transition-state theory on r2SCAN+rVV10 run on model SiOCH (amorphous SiO₂, methylated, Si-CH₃: 2.8/nm², OH: 1.4/nm²) after the step MoO₂Br₂ + O-H* → O-MoO₂Br* + HBr, H2 adsorbed, supercell area 1.45 nm², p_gas = 10 Pa (remark: not checked against measurements; one patch of a glass that a learned potential made; the slab may have a lower form) finished: base-10 logarithm of the equilibrium fractional coverage of the intact adsorbate at 250 °C, without reactions = -7.5